{"formula": "Sc2PdZn6", "sg": "C2/m, #12", "xc": "r2SCAN", "formation energy per atom [eV per atom]": -0.38}
{"formula": "HgZn2SeTe2", "sg": "Cm", "xc": "optB88-vdW", "formation energy per atom [eV per atom]": -0.37}
{"formula": "GaAl3P3Bi", "sg": "R3m", "xc": "HSE06", "formation energy per atom [eV per atom]": -0.42}
{"formula": "In3Al2As5", "sg": "C2/m", "xc": "r2SCAN", "formation energy per atom [eV per atom]": -0.18}
{"formula": "ZrSnS2Se2", "sg": "Cm", "xc": "LDA", "remark": "doubtful: it includes the strain energy of another functional's geometry", "formation energy per atom [eV per atom]": -0.90}
{"formula": "LaBiO3", "sg": "P21/c, #14", "xc": "r2SCAN", "formation energy per atom [eV per atom]": -2.41}
{"formula": "TaNb5Co4Cu2", "sg": "I4/mmm, #139", "xc": "MACE-MPA-0 (machine-learned potential)", "formation energy per atom [eV per atom]": -0.04}
{"formula": "Ta3Ir", "sg": "Pm-3n", "xc": "HSE06", "remark": "doubtful: it includes the strain energy of another functional's geometry", "formation energy per atom [eV per atom]": -0.62}
{"formula": "AuCuSi", "sg": "F-43m", "xc": "r2SCAN+rVV10+SOC", "formation energy per atom [eV per atom]": 0.03}
{"formula": "TaMo3S4Se4", "sg": "Pm, #6", "xc": "rVV10", "formation energy per atom [eV per atom]": -0.82}
{"formula": "Sc4Se4TeS", "sg": "C2/m, #12", "xc": "LAK", "remark": "doubtful: it includes the strain energy of another functional's geometry", "formation energy per atom [eV per atom]": -1.71}
{"formula": "Y7Pt2Se2", "sg": "Imm2, #44", "xc": "MACE-MPA-0 (machine-learned potential)", "formation energy per atom [eV per atom]": -1.15}
{"formula": "V2WSi2", "sg": "P4/mbm, #127", "xc": "HSE06", "remark": "doubtful: it includes the strain energy of another functional's geometry", "formation energy per atom [eV per atom]": -0.46}
{"formula": "Be2Zn2TeS3", "sg": "Cm, #8", "xc": "BEEF-vdW", "formation energy per atom [eV per atom]": -0.78}
{"formula": "Ta8Co3NiAl12", "sg": "R-3m, #166", "xc": "PBEsol", "formation energy per atom [eV per atom]": -0.41}
{"formula": "GaAlSeS", "sg": "P-3m1", "xc": "MACE-MPA-0+D3(BJ) (machine-learned potential)", "formation energy per atom [eV per atom]": -0.70}
{"formula": "Cs2TlMnCl6", "sg": "Fm-3m, #225", "xc": "r2SCAN+rVV10", "remark": "doubtful: it includes the strain energy of another functional's geometry", "formation energy per atom [eV per atom]": -1.83}
{"formula": "Cu2P", "sg": "P4/nmm, #129", "xc": "vdW-DF-C09", "remark": "doubtful: it includes the strain energy of another functional's geometry", "formation energy per atom [eV per atom]": 0.02}
{"formula": "Ba2SrMnS4O2", "sg": "I4/mmm, #139", "xc": "OFR2", "remark": "doubtful: it includes the strain energy of another functional's geometry", "formation energy per atom [eV per atom]": -1.69}
{"formula": "Li2ReBr6", "sg": "P-31m", "case": "sheet, 1 layer", "xc": "rVV10", "remark": "not the ground state", "formation energy per atom [eV per atom]": -1.06}
{"formula": "TaMn2Co3", "sg": "Cmmm, #65", "xc": "r2SCAN", "formation energy per atom [eV per atom]": -0.27}
{"formula": "CaLaSe2", "sg": "I41/amd, #141", "xc": "r2SCAN+SOC", "remark": "doubtful: it includes the strain energy of another functional's geometry", "formation energy per atom [eV per atom]": -2.24}
{"formula": "Hg2TeO4", "sg": "P2/c, #13", "xc": "r2SCAN+D3(BJ)", "formation energy per atom [eV per atom]": -0.66}
{"formula": "Ca3NiAl3Si2", "sg": "P-62m, #189", "xc": "HSE06", "remark": "doubtful: it includes the strain energy of another functional's geometry", "formation energy per atom [eV per atom]": -0.45}
{"formula": "GaAl2N2P", "sg": "Cm", "xc": "LDA", "remark": "doubtful: it includes the strain energy of another functional's geometry", "formation energy per atom [eV per atom]": -0.79}
{"formula": "CaPtSi", "sg": "P213", "xc": "r2SCAN", "formation energy per atom [eV per atom]": -1.07}
{"formula": "Hg3S2Se", "sg": "P3m1", "xc": "PBEsol", "formation energy per atom [eV per atom]": -0.20}
{"formula": "Y4BSe2S", "sg": "Cmmm, #65", "xc": "PBEsol", "formation energy per atom [eV per atom]": -1.56}
{"formula": "Co8LiZn3Ge4", "sg": "I4/mmm, #139", "xc": "BEEF-vdW", "remark": "doubtful: it includes the strain energy of another functional's geometry", "formation energy per atom [eV per atom]": -0.07}
{"formula": "InAlS2Se", "sg": "Cmc21", "xc": "PET-OMAD-S+D3(BJ) (machine-learned potential)", "formation energy per atom [eV per atom]": -0.82}
{"formula": "YRuSb2", "sg": "P4/nmm, #129", "xc": "r2SCAN", "formation energy per atom [eV per atom]": -0.73}
{"formula": "AgPt3AlGa", "sg": "Pmc21", "xc": "MS-B86bl", "remark": "doubtful: it includes the strain energy of another functional's geometry", "formation energy per atom [eV per atom]": -0.56}